DFT results

compound & space group & functional & energy separation between the two highest valence bands [eV] \\
\hline
Rb$_5$TlF$_6$ & #12 & r²SCAN & 1.19 \\
NaZn(SO4)F & C2/c & r²SCAN & 0.00 \\
SrSn$_2$S$_4$ & #62 & r2SCAN+rVV10 & 0.00 \\
C$_{17}$H$_{18}$O$_3$S & #2 & r2SCAN+rVV10 & 0.00 \\
AgBO$_2$ (silver metaborate) & #9 & r²SCAN & 1.48 \\
Sr$_{11}$Ge$_4$N$_6$ & #125 & r²SCAN & 0.00 \\
CaH$_2$Br$_2$ & #2 & r²SCAN & 0.01 \\
MgInCl3 & Pnma & r2SCAN+rVV10 & 0.00 \\
Cs2Cd2Se2S & C2/m & r2SCAN+rVV10 & 0.17 \\
Rb$_2$SnO$_3$ (rubidium stannate) & #63 & r²SCAN & 0.08 \\
ZnInGaSeS$_3$ & #1 & r²SCAN & 0.01 \\
Cs$_2$PtP$_2$ & #63 & r2SCAN+rVV10 & 0.66 \\
Y$_3$ReO$_8$ & #14 & r²SCAN & 0.00 \\
CaZn2Ti8O19 & P1 & r²SCAN & 0.04 \\
RbBeInF6 & P21/m & r²SCAN & 0.00 \\
xenotime yttrium phosphate & - & r²SCAN & 0.07 \\